DFT results

* ordered CdS0.25Se0.75 [R3m, #160]: HSE06 (remark: without LO-TO splitting) highest Γ-point phonon frequency 274 cm⁻¹
* ZnIr7 [Fm-3m, #225]: PET-MAD-S 1.6 (machine-learned potential) (remark: without LO-TO splitting) highest Γ-point phonon frequency 214 cm⁻¹
* InAuNi2 [P4/mmm, #123]: PBEsol (remark: without LO-TO splitting) highest Γ-point phonon frequency 227 cm⁻¹
* ZnPb3S4 [P4/mmm, #123], in the unit cell of Pb3SnS4: PBEsol (remark: without LO-TO splitting) highest Γ-point phonon frequency 302 cm⁻¹